According to r²SCAN+rVV10, the reaction W-O + NH3 → W-NH2 + H-O of one molecule with one W-O bond in a-WO$_{3}$ (at one 1.69 Å bond picked as typical, with the attacked W bonded to 6 O, and the leaving O to 1 W, at the transition state) (remark: a learned potential made the glass; its cells are open ones, with large voids; the attacked bond doesn't fully break) has a Bader charge of the attacked W of 2.97 e, a Bader charge of the leaving O of -1.02 e, a Bader charge of the molecule's N of -1.25 e and a Bader charge of the transferred H of 0.62 e.